Calculated properties

| Compound | Space group | Case | Theory | Remark | Result |
|---|---|---|---|---|---|
| the gas-phase dissociative ionization e⁻ + Ga(OH2) → Ga⁺ + H2O + 2 e⁻ | - | - | PBE0-D3(BJ)//ωB97X-D3(BJ) | not checked against measurements | thermochemical threshold at 0 K 6.25 eV |
| clean Si(001)-2×1 at an in-plane strain of −3.0% | - | reaction AsH3(g) → AsH2* + H* (dissociative adsorption) at the two atoms of one dimer (bare Si and bare Si), 2.22 nm² surface cell | r²SCAN+rVV10 | - | bond distance of the new As-Si bond in the product state 2.38 Å; bond distance of the new H-Si bond in the product state 1.49 Å |
| the gas-phase dissociation ZrCp(NMe2)2 → ZrCp(NMe2) + NMe2 | - | - | ωB97M-V//ωB97X-D3(BJ) | not checked against measurements | ΔE_diss(0 K) 3.88 eV |
| B1 Hf1 Rh3 | Pm-3m | cell and coordinates from the r²SCAN meta-GGA | PBEsol + Boltzmann transport with a constant mean free path | the same calculation in r2SCAN missed its lab check; its Fermi surface is small, so slight doping could change this greatly; it has a gap, or nearly one, in some functional, so may be no metal; the mean Hall coefficient's sign depends on the scattering that is assumed | ordinary Hall coefficient for ωcτ ≪ 1 at 295 K (RH < 0 for electrons) -134 ×10⁻¹⁰ m³/C |
| Al0.25Ga0.75N(0001) with an overlayer of Al2O3 | - | O atom (bonded to 2 Al at 1.71 to 1.73 Å with an angle of 140°; 1.5 Å into the amorphous Al2O3 from the interface at the N face (000-1) of Al0.25Ga0.75N) in a stack | HSE06 | one small model of the interface; the glass has partly ordered | ground-state intrinsic atomic orbital charge q_IAO of O -0.95 e |
| reaction MoO2I2(g) + 2 NH3(g) → Mo(s) + N2(g) + 2 H2O(g) + 2 HI(g) | - | - | optB88-vdW//rev-vdW-DF2 | this method missed its lab check, putting depositions too far uphill | electronic energy change of the reaction, ΔE 2.46 eV; thermodynamic driving force as ΔG of reaction at 200 °C, each gas at 1 bar 0.92 eV; thermodynamic driving force as ΔG of reaction at 300 °C, each gas at 1 bar 0.66 eV; thermodynamic driving force as ΔG of reaction at 400 °C, each gas at 1 bar 0.40 eV |
| Mg at the fcc Cu Σ5 (210)[001] symmetric tilt GB | - | 1 solute atom per 0.86 nm² | r2SCAN | only its sign was checked against measurements | Rice-Wang strengthening energy per solute atom (positive = strengthening, negative = embrittling), solute in its most stable site on either fracture surface -0.37 eV; work of separation with solute minus that without, per area (solute at the most stable site of either fracture surface) -0.07 J/m^2 |
| reaction Ti(N(CH3)2)Cl* → Ti(N(CH3)2)* + Cl* on Al-terminated Al3Ti(110) | - | - | optB88-vdW//rev-vdW-DF2 | this method puts whole depositions too far uphill; the program warned about an electronic state | reaction energy with each species adsorbed separately 0.95 eV |